Simulation summary

With r²SCAN, we obtain for Cu3AsS4 in P-43m a lattice parameter a of 5.258 Å, a crystal density of 4.498 g/cm³, an avg. NN distance r_NN of 2.274 Å, a shortest As nearest-neighbour distance of 2.297 Å and a first-shell As bond distance (max.) of 2.297 Å. When Cu3AsS4 (enargite, Pmn21) is measured, the density is 4.463 g/cm³ (299 K).
With BEEF-vdW, we obtain for MgPbSnS3 in P3m1 a lowest zone-center optical phonon frequency (negative if imaginary) of 43.29 cm-1.
Calculations on Ir5CoAl4 in P4/mmm (+1% biaxial strain in the (001) plane) with SOGGA11 yield an average volume per atom of 13.7 Å3/atom.
With GW (G0W0@r2SCAN), we obtain for CO2 in P4_2/mnm a computed bandgap of 10.62 eV.
Calculations on Zn3S2Se in P63mc with LDA yield a computed lowest direct bandgap of 1.428 eV.
With RPA@PBEsol, we obtain for FeAl2B2 in P4/mbm (remark: doubtful: it includes the strain energy of another functional's geometry) a heat of formation of -0.17 eV per atom.
Calculations on Sc4RuAg3 in P4/mmm with r²SCAN yield a heat of formation of -0.40 eV per atom.
With PBEsol, we obtain for orthorhombic MnCoSi in Pnma (+2% biaxial strain in the (001) plane) a total magnetic moment per atom of 1.12 Bohr magnetons per atom.
Calculations on Hf3Pd2Al3 in P-62m (uniaxial [1-100] strain of -3%, laterally clamped) with PBEsol yield an electronic density of states near the Fermi level (within about 0.2 eV) of 0.539 states/eV per atom, an energy relative to the unstrained structure of 10.56 meV per atom and a uniaxial stress (+ tensile, − compressive) of -6.457 GPa.
With PBEsol, we obtain for Zr3Co3Zn2Hg in Amm2 a lattice parameter a of 6.640 Å, a lattice constant b of 11.98 Å, a unit-cell parameter c of 7.012 Å, a crystal density of 9.308 g/cm³, an avg. NN distance r_NN of 2.546 Å and a shortest Zr nearest-neighbour distance of 2.651 Å.
Calculations on Hg3Zn5S6Te2 in P3m1 (+1% [0001] uniaxial strain) with PBEsol yield an average volume per atom of 23.6 Å3/atom.
Calculations on CdI2-type SiS2 in P-3m1 with HSE06+D3(BJ) yield a computed bandgap of 2.24 eV.